[r2SCAN+rVV10] Sr3In2O5Br2 (I4/mmm, no. 139): Br 4p electron count per atom (filled states) = 5.6, Br 4p-band center vs. VBM (occupied states) = -2.46 eV
[r²SCAN] titanium platinum antimonide Ti6PtSb2 (P-62m, no. 189): volume-normalised absorption cross-section of a small spherical particle in water over 400–700 nm = 14 μm²/μm³, volume-normalised absorption cross-section of a small spherical particle in water over 700–1350 nm = 4.2 μm²/μm³